{"compound": "Nb3WS8", "space_group": "C2/m", "method": "r²SCAN+D3(BJ)", "formation energy from the elements [eV atom⁻¹]": -1.11}